With DD-PBE0 on HSE06 geometries, we obtain for Fe at the Hf position in ordered Hf0.5Zr0.5O2 (Pc) (polar orthorhombic phase, Hf and Zr in alternate (001) planes, charge +2, spin 2, about C1 symmetry, nucleus: Fe with 6 O at 1.79 to 1.94 Å, part of the defect and with the most spin) (remark: transition-metal guests' couplings missed their lab check; a lower, rearranged state exists; the ground state is unsure; the orbital term is left out, and may be large) an isotropic ⁵⁷Fe hyperfine coupling constant A_iso of -11.8 MHz and an axial component T of the ⁵⁷Fe hyperfine tensor (A∥ = a_iso + 2T) of -0.73 MHz. With PBEsol on HSE06 geometries, we obtain for Fe at the Ga position neighboring H at an interstitial site in α-gallium nitride (charge 0, spin 2, about Cs symmetry, nucleus: Fe with 1 H at 1.87 Å and 3 N at 1.93 to 1.94 Å, part of the defect and with the most spin) (remark: transition-metal guests' couplings missed their lab check; the orbital term is left out, and may be large) an isotropic ⁵⁷Fe hyperfine coupling constant A_iso of -13.8 MHz and an axial component T of the ⁵⁷Fe hyperfine tensor (A∥ = a_iso + 2T) of -3.99 MHz. With PBEsol on HSE06 geometries, we obtain for interstitial Fe in alpha-Al2O3 (R-3c) (charge +3, spin 1/2, about Ci symmetry, nucleus: Fe with 6 O at 1.88 to 1.89 Å and 2 Al at 2.27 Å, part of the defect and with the most spin) (remark: transition-metal guests' couplings missed their lab check; the orbital term is left out, and may be large) an isotropic ⁵⁷Fe hyperfine coupling constant A_iso of -14.6 MHz and an axial component T of the ⁵⁷Fe hyperfine tensor (A∥ = a_iso + 2T) of 17.9 MHz. With hybrid DFT (HSE06), we obtain for B on Si's site next to interstitial Fe in diamond cubic Si (Fd-3m) (charge 0, spin 3/2, about C3v symmetry, nucleus: Fe with 1 B at 2.26 Å and 9 Si at 2.40 to 2.81 Å, part of the defect and with the most spin) (remark: transition-metal guests' couplings missed their lab check; the orbital term is left out, and may be large) an isotropic ⁵⁷Fe hyperfine coupling constant A_iso of -14.9 MHz and an axial component T of the ⁵⁷Fe hyperfine tensor (A∥ = a_iso + 2T) of 2.65 MHz. Calculations on Fe at the Si position in disilicon dinitride oxide (Cmc21) (charge 0, spin 2, about C1 symmetry, nucleus: Fe with 1 O at 1.77 Å and 3 N at 1.81 to 1.88 Å, part of the defect and with the most spin) with hybrid DFT (HSE06) (remark: transition-metal guests' couplings missed their lab check; the orbital term is left out, and may be large) yield an isotropic ⁵⁷Fe hyperfine coupling constant A_iso of -14.8 MHz and an axial component T of the ⁵⁷Fe hyperfine tensor (A∥ = a_iso + 2T) of 2.20 MHz. With PBEsol on HSE06 geometries, we obtain for Fe on Ti's site in anatase TiO2 (I41/amd) (charge 0, spin 2, about D2d symmetry, nucleus: Fe with 6 O at 1.83 to 1.98 Å, part of the defect and with the most spin) (remark: transition-metal guests' couplings missed their lab check; the orbital term is left out, and may be large) an isotropic ⁵⁷Fe hyperfine coupling constant A_iso of -15.5 MHz and an axial component T of the ⁵⁷Fe hyperfine tensor (A∥ = a_iso + 2T) of -4.03 MHz. With r2SCAN on HSE06 geometries, we obtain for Fe on Hf's site in monoclinic HfO2 (P21/c) (charge 0, spin 2, about C1 symmetry, nucleus: Fe with 6 O at 1.82 to 2.26 Å, part of the defect and with the most spin) (remark: transition-metal guests' couplings missed their lab check; the ground state is unsure; the orbital term is left out, and may be large) an isotropic ⁵⁷Fe hyperfine coupling constant A_iso of -13.5 MHz and an axial component T of the ⁵⁷Fe hyperfine tensor (A∥ = a_iso + 2T) of 3.05 MHz.